When MoWTe4 in C2/m (+3.6% uniaxial strain along [010], other dimensions held) is calculated with rev-vdW-DF2, the calculated band gap Eg is 0.72 eV.